* delafossite AgAlO2 [R-3m]: HSE06 hybrid DFT valence-band N<sub>v</sub>*K* at the HSE06 level 19.8, smallest eigenvalue of the HSE06 hole effective mass tensor 1.20 m0, m<sub>h</sub>* in the heaviest direction (HSE06) 1.34 m0, smallest HSE06-calculated vertical energy distance from the hole band to the next band near the VB edge 1.55 eV, assured hole Fermi surface complexity factor (HSE06) 18.5, assured hole density-of-states effective mass (HSE06) 7.52 m0
* AgDySe<sub>2</sub> [I4<sub>1</sub>md, No. 109]: HSE06 hybrid DFT (remark: without spin-orbit coupling) valence-band N<sub>v</sub>*K* at the HSE06 level 6.9, smallest eigenvalue of the HSE06 hole effective mass tensor 0.29 m0, m<sub>h</sub>* in the heaviest direction (HSE06) 4.16 m0, smallest HSE06-calculated vertical energy distance from the hole band to the next band near the VB edge 0.00 eV, assured hole Fermi surface complexity factor (HSE06) 6.9, assured hole density-of-states effective mass (HSE06) 1.51 m0
* AlZnAsSe [P-3m1, No. 164]: HSE06 hybrid DFT valence-band N<sub>v</sub>*K* at the HSE06 level 2.7, smallest eigenvalue of the HSE06 hole effective mass tensor 0.29 m0, smallest HSE06-calculated vertical energy distance from the hole band to the next band near the VB edge 0.20 eV, assured hole Fermi surface complexity factor (HSE06) 2.7, assured hole density-of-states effective mass (HSE06) 0.83 m0